DFT results

Task: estimate the PET-OMat-S (machine-learned potential) result for YCaS2 (C2/m).
Answer: C44 60.44 GPa, VRH Poisson's ratio 0.236, longitudinal acoustic velocity (polycrystalline average) 6.020 km/s, polycrystalline transverse sound velocity 3.537 km/s and Debye temperature ΘD from the average sound velocity 416.7 K

Q: What does MACE-MPA-0 (machine-learned potential) give for Fe4MnHf5 (P4/mmm)?
A: The C44 is 81.69 GPa, the VRH Poisson's ratio is 0.252, the longitudinal acoustic velocity (polycrystalline average) is 4.639 km/s, the polycrystalline transverse sound velocity is 2.673 km/s and the Debye temperature ΘD from the average sound velocity is 354.5 K.

Q: What does MACE-MPA-0 (machine-learned potential) give for Ir2CaO6 (P-31m)?
A: The C44 is 27.21 GPa, the VRH Poisson's ratio is 0.344, the longitudinal acoustic velocity (polycrystalline average) is 4.306 km/s, the polycrystalline transverse sound velocity is 2.101 km/s and the Debye temperature ΘD from the average sound velocity is 294.5 K.

Task: estimate the EAM (force field) result for NiPt3Co2 (P-3m1).
Answer: C44 56.65 GPa, VRH Poisson's ratio 0.370, longitudinal acoustic velocity (polycrystalline average) 4.334 km/s, polycrystalline transverse sound velocity 1.971 km/s and Debye temperature ΘD from the average sound velocity 282.2 K